DFT results

R-3c Cr2O3(01-12) on P63mc GaN(11-20); r2SCAN+rVV10 with HSE06 band edges; valence offset (film less substrate): -0.510 eV; conduction offset (film less substrate): 0.835 eV
silver bromide (110) [Fm-3m]/zinc selenide (110) [F-43m] heterostructure, lattice match 2; r2SCAN+rVV10 with HSE06 band edges; valence offset (film less substrate): -0.314 eV; conduction offset (film less substrate): -0.711 eV
calcium fluoride (111) [Fm-3m]/zirconium dichloride (0001) [R3m] heterostructure, lattice match 2; r2SCAN+rVV10 with HSE06 band edges; valence offset (film less substrate): -5.08 eV; conduction offset (film less substrate): 3.05 eV
OsAl<sub>2</sub> (001) [I4/mmm]/terbium phosphate (110) [I4<sub>1</sub>/amd] heterostructure; r2SCAN+rVV10 with HSE06 band edges (remark: 4f levels left out); valence offset (film less substrate): 5.39 eV; conduction offset (film less substrate): -1.48 eV